Calculated properties

compound	space group	method	lowest optical phonon at the zone centre (negative if imaginary) [cm⁻¹]	mean electronic relative permittivity	long-wavelength refractive index (mean over directions)	birefringence (extraordinary less ordinary index)
AlLi2F5	P4/mmm	PBEsol	-266.0	1.874	1.369	0.028